{"compound": "beta-K2SO4-type Ba2SiO4", "method": "HSE06", "calculated width of the largest electronic gap close to E_F [eV]": 6.422, "calculated highest occupied to lowest unoccupied eigenvalue gap [eV]": 6.422}
{"compound": "tetragonal LuCuC", "space_group": "P42/mmc", "method": "PET-OMat-S (machine-learned potential)", "V/N [Å3/atom]": 15}
{"compound": "hexagonal Ca2Zn3Al", "space_group": "P63/mmc", "method": "PBEsol", "average DOS within approximately ±0.4 eV of the Fermi level [states/eV per atom]": 0.403}
{"compound": "hexagonal VRh3 (0001)", "space_group": "P63/mmc", "system": "8.5 Å slab", "method": "r²SCAN", "γ_surf [J/m²]": 2.5}